At the r2SCAN level, cubic MnCu2Zn in Fm-3m shows an absorption cross section per particle volume (C_abs/V) for a small sphere immersed in water, 400 to 700 nm of 31 μm²/μm³ and an absorption cross section per particle volume (C_abs/V) for a small sphere immersed in water, 700 to 1350 nm of 2.4 μm²/μm³.

At the r2SCAN level, cubic ScTaAl4 in F-43m shows an absorption cross section per particle volume (C_abs/V) for a small sphere immersed in water, 400 to 700 nm of 10 μm²/μm³ and an absorption cross section per particle volume (C_abs/V) for a small sphere immersed in water, 700 to 1350 nm of 2.9 μm²/μm³.